Q: What does transition-state theory with Eckart tunneling on ωB97M-V//ωB97X-D3(BJ) give for the gas-phase reaction between SiF4 and GeH2 yielding the insertion product GeH2FSiF3 (remark: this method missed its lab check on rates; may be far slower at low pressure)?
A: The log10 per-collision reaction probability (HPL, 100 °C) is -10.1, the log10 per-collision reaction probability (HPL, 200 °C) is -8.7, the log10 per-collision reaction probability (HPL, 300 °C) is -7.8 and the log10 per-collision reaction probability (HPL, 400 °C) is -7.1.

Task: estimate the DFT-r2SCAN result for ZrAl3 [I4/mmm] (D023 structure, in tension along [001], other stresses relaxed) (remark: past the first instability in r2SCAN).
Answer: deformation energy ΔE at 15% strain in tension 192.6 meV/atom, deformation energy ΔE at 17.5% strain in tension 247.2 meV/atom, deformation energy ΔE at 20% strain in tension 302.2 meV/atom and deformation energy ΔE at 22.5% strain in tension 352.4 meV/atom

Q: What does optB88-vdW//rev-vdW-DF2 give for the reaction Rh(EtCp)(chd)* → Rh(EtCp)* + chd* on Rh(211) precovered with 1.1 (EtCp) per nm² (1.78 nm² cell, chd: 1,3-cyclohexadiene) (remark: the same calculation in rev-vdW-DF2 missed its lab check on clean surfaces' barriers; DFT didn't follow the whole path)?
A: The Ea,app (from the gas-phase reactant) is -3.05 eV and the coverage-induced shift of the transition-state energy from its clean-surface value, both relative to the gas phase is 0.45 eV.

Task: estimate the HSE06 ΔSCF result for an As atom (bonded to 1 As at 2.52 Å and 2 Ga at 2.52 to 2.55 Å; 1.5 Å from the defect's centre; 0.8 Å into the GaAs from the interface) at an As dangling bond (backed by two Ga) with added Cl (charge 0; 0.5 Å into the GaAs from the interface) in a stack of Al2O3 film on the As-terminated GaAs(001) substrate (remark: atoms' shifts narrowly missed their lab check; one small model of the interface; the passivant doesn't stay bonded at the defect; the defect has rebonded away from its first site).
Answer: shift in the arsenic 3d core-electron binding energy from its mean inside the pristine GaAs 0.25 eV

Task: estimate the HSE06 ΔSCF on r2SCAN+rVV10 geometries result for an O atom (in Cl2HOTi; bonded to H and Ti, and to Ga of the surface) of the adsorbed product of the step O-TiCl3* + H2O → O-TiCl2(OH)* + HCl (earlier: TiCl4 binds at O-H and loses Cl as HCl) on a-InGaZnO4 with OH coverage of 6.9 nm⁻² (at a coverage of 0.86/nm²) (remark: not checked against measurements; one small patch, and a learned potential made the glass; the surface is metastable, as it has a lower form; the product may have lower forms).
Answer: oxygen 1s core-electron binding energy shift (ΔCEBE) from O bonded to 2 H in gaseous H2O -2.54 eV

Task: estimate the r2SCAN+rVV10 on rev-vdW-DF2 geometries result for an ordered monolayer of the thiol C8H18S (R-SH → RS* + ½ H2, R = octyl) on adsorbate-free Ru(10-10) surface (2-molecule cell, 3.49 molecules/nm²) (remark: this kind of calculation missed its lab check; such changes were mostly too negative).
Answer: work function shift ΔΦ on coating -0.84 eV

Q: What does HSE06 ΔSCF on r2SCAN+rVV10 geometries give for a surface O atom (bonded to H and Si, and to Al of the adsorbate; level with the adsorbate-free surface's top heavy atom) beside intact adsorbed Al(OEt)3 on (101) surface of α-cristobalite SiO2 with a single-silanol density of 4.9 nm⁻² (at a coverage of 0.61/nm²) (remark: its lab check passed, but had no case like this)?
A: The BE(O 1s) relative to E_vac of the surface prior to adsorption (single-line experimental calibration) is 539.93 eV and the ΔEB(O 1s) relative to the substrate line is 1.98 eV.

Q: What does DFT-HSE06 give for Ni at an interstitial site (Ni_{i}) in LiNbO3-type lithium metatantalate (Δμi = 0 for all elements, relative to the elemental phases) (remark: a lower state may be missing; a hybrid suits this metal reservoir poorly; not checked against measurements)?
A: The formation energy with the Fermi level at midgap is -0.57 eV.

Q: What does HSE06 + one-dimensional multiphonon theory give for Ti on Hf's site next to interstitial N in monoclinic HfO2 [P21/c] (net spin 0 μB at charge +1 and 1 μB at charge 0, in a metastable form at charge +1) (remark: one charge is never the lowest (negative U); the host also self-traps holes; depends on where the coupling is taken; such values missed their lab check badly, and real capture can be far faster)?
A: The hole capture cross section by direct multiphonon emission at 300 K for the defect in charge state 0 is 2.5e-15 cm², the hole capture cross section by direct multiphonon emission at 150 K for the defect in charge state 0 is 2.5e-15 cm², the hole capture cross section by direct multiphonon emission at 450 K for the defect in charge state 0 is 2.7e-15 cm², the nonradiative hole capture coefficient at 300 K, direct multiphonon emission, for a centre initially in charge state 0 is 1.6e-08 cm³/s and the apparent activation energy Eσ for hole capture at charge 0, from the cross-section near 300 K is 0.00 eV.

Q: What does DFT-PBEsol give for interstitial F at the NiAl(110)/N-terminated wurtzite AlN(000-1) coincidence interface (1 solute per 0.93 nm², 8:11 surface unit cell match, twist angle 12.4°, AlN strain 3.7% and -2.7%) (remark: the same calculation in r2SCAN missed its lab check; an idealized interface, with no sites tried inside the AlN; a lower, rearranged form on a fracture surface isn't counted; the conductor would break within itself first; includes a transfer of charge that parted faces wouldn't have)?
A: The change in Griffith work of interfacial separation per solute atom (Rice-Wang, negative if embrittling), solute on the AlN fracture surface is 1.21 eV.

Q: What does rev-vdW-DF2 give for a 6-atom Ag cluster on monolayer MoSe2 (lowest form found, unreacted with the surface) (remark: the same calculation in r2SCAN+rVV10 missed its lab check)?
A: The binding energy per atom relative to isolated adatoms (positive = bound) is 1.04 eV, the detachment energy of one atom to an isolated adatom is 1.82 eV, the energy per atom relative to the bulk metal is 1.03 eV, the Eb = (E_slab + n E_atom − E_cluster/slab)/n is 1.74 eV, the E_4 + E_2 − EN (adsorbed clusters, N the total number of atoms) is 1.93 eV and the E_3 + E_3 − EN (adsorbed clusters, N the total number of atoms) is 2.25 eV.

Task: estimate the HSE06 ΔSCF on r2SCAN geometries result for a Ga atom (neighbours O at 1.90, 1.93, 1.94 and 2.06 Å; H at 1.57 Å; nearest metal Ga at 3.04 Å; 1.57 Å from the defect) at an O vacancy holding one H (charge -1; as H on metal; the missing O was bonded to 1 In and 2 Ga; nearest metals In at 1.5 Å, Ga at 2.1 Å, Ga at 2.1 Å, In at 3.2 Å and Ga at 3.4 Å) in In-Ga-O in the amorphous phase (In:Ga at. ratio 2:1) (remark: not checked against measurements; a learned potential made the glass; the structure isn't a minimum in HSE06; it may ionize in a larger cell; metals trap two of the electrons, and in HSE06 such forms are almost never as stable as charge +1; without the cell's charged background, about 0.2 eV higher per unit of positive charge).
Answer: ΔBE(Ga 2p) relative to the Ga mean in the defect-free film -0.46 eV

Q: What does HISS give for O-deficient site (V_O) with added F close to the a-ZrO2/a-Al2O3 interface (distance from interface 1 into the amorphous Al2O3: 5.2 Å) (remark: one site in one model; a metastable level in HSE06; a nearby site is lower; a lower state of another sort isn't counted; the same calculation in HSE06 missed its lab check)?
A: The thermodynamic charge-state transition energy (+2/+1) measured from the valence band top of amorphous ZrO2 is 1.34 eV.

Task: estimate the r2SCAN+rVV10 result for planar-constrained hexagonal h-Al0.67Sc0.33N with 4.17% of the cations replaced by Zn and 4.17% by Si (no applied stress, one SQS realization with cell contents Al28Sc16Si2Zn2N48).
Answer: effective coordination number around Al 4.5, average bond length of Al 1.972 Å, effective coordination number around Sc 4.8, average bond length of Sc 2.110 Å, effective coordination number around Si 4.4 and average bond length of Si 1.858 Å

Task: estimate the ωB97M-V//ωB97X-D3(BJ) result for the reactant adduct in the vapor-phase ligand-exchange step MoF5 + AlH(CH3)2 → MoHF4 + Al(CH3)2F (doublet state) (remark: not checked against measurements).
Answer: 298 K enthalpy referenced to the isolated reactants -134.3 kJ mol⁻¹

Q: What does r2SCAN with semicore states give for a Ga atom (bonded to 4 O at 1.80 to 1.88 Å) (the lower in coupling of 2 such) in Ga-Zn-O in the amorphous phase (Ga:Zn at. ratio 1:1) (melt-quench model no. 6, without defects) (remark: such values missed their lab check; a learned potential made the glass)?
A: The ⁷¹Ga quadrupolar coupling constant C_Q is -15.6 MHz.

Q: What does DD-r2SCAN give for substitutional Ru on the Zn site (RuZn) in ZnO (zinc monoxide) (total magnetic moment 5 μB for q = +1 and 4 μB for q = 0) (remark: such values missed their lab check)?
A: The luminescence band width at 0 K for capture of a hole by the defect with charge 0 is 0.49 eV.

Task: estimate the HISS result for C_i near SiO2/4H-SiC on the polar (0001) and (0001̄) faces (model 3) (interface 2, SiO2 against the C face ((000-1)) of 4H-SiC, 5.4 Å into the 4H-SiC, bonded to 1 C and 2 Si when charged +2, to 4 Si when charged -2) (remark: one site in one model; the same calculation in HSE06 missed its lab check).
Answer: thermodynamic transition level ε(+2/+1) relative to the 4H-SiC valence band maximum 0.91 eV, thermodynamic transition level ε(+1/0) relative to the 4H-SiC valence band maximum 1.70 eV and thermodynamic transition level ε(0/-1) relative to the 4H-SiC valence band maximum 3.14 eV

Task: estimate the LAK on r2SCAN geometries result for an O atom (bonded to 1 In and 2 Zn at 1.88 to 2.14 Å) in amorphous In-Ga-Zn oxide (In:Ga:Zn = 2:1:3) (defect-free, quenched sample 3) (remark: such values missed their lab check; a learned potential made the glass).
Answer: C_Q (e²qQ/h) of ¹⁷O 4.19 MHz

Task: estimate the r2SCAN+rVV10 result for antipolar Pbca-ZrO2 with 6.25% of the host cations replaced by gallium and 1.56% of the oxygen sites left vacant to compensate (coherent with the (001) plane of the polar phase at -3% biaxial strain, in its own most stable orientation, one SQS supercell (Zr30Ga2O63)).
Answer: mean Bader net atomic charge on gallium 2.00 e, mean Bader net atomic charge on zirconium 2.68 e and mean Bader net atomic charge on oxygen -1.34 e

Task: estimate the rev-vdW-DF2//r2SCAN+rVV10 result for the reaction Hf* + 4 F* + 3 SiCl4(g) → Hf vacancy + HfFCl3(g) + 3 SiFCl3(g) at a top Hf atom (originally bonded to 6 F; already out on the surface, 6.3 Å from its lattice site) on fluorinated m-HfO2(-111) with 18.3 F/nm² (restructured surface, 1.31 nm² supercell) (remark: r2SCAN+rVV10 missed its lab check on which materials etch; the surface has many rebuilt forms, and lower ones may exist; the surface is metastable, as it has a lower form).
Answer: ΔE_rxn per atom removed (overall reaction) 1.21 eV

Task: estimate the HSE06 on r2SCAN+rVV10 geometries result for wurtzite Zn0.67Mg0.33O with Si on 2.08% of the cation sites and compensating vacancies on 2.08% of the cation sites (stress-free, one quasi-random Zn30Mg16SiO48 cell, lowest unconstrained path found for polarization reversal in 48 formula units).
Answer: theoretical bandgap (at the transition state) 2.92 eV

Q: What does rev-vdW-DF2 with HSE06 band edges give for K on Al's site in YAG (Y3Al5O12) [Ia-3d] (on the 16a site with 6 O neighbours at a mean 1.92 Å, with the pure elements as reservoirs) (remark: a lower state may be missing; not converged with the cell's size; not checked against measurements)?
A: The formation energy with the Fermi level at midgap is 8.08 eV and the stable charge state q at midgap EF is -2 e.

Q: What does PBEsol on HSE06 geometries give for the Ga-N pair (GaZr–NO) in m-zirconium(IV) oxide (charge -1, spin 1/2, on the O site with 3 Zr at a mean 2.09 Å, about C1 symmetry, nucleus: Zr with 6 O at 2.05 to 2.30 Å and 1 N at 2.21 Å, 2.21 Å from the atom with the most spin) (remark: this charge is never the stable one)?
A: The ⁹¹Zr quadrupole coupling constant CQ is -24.1 MHz and the net spin within the atom's Voronoi cell is -0.007 electrons.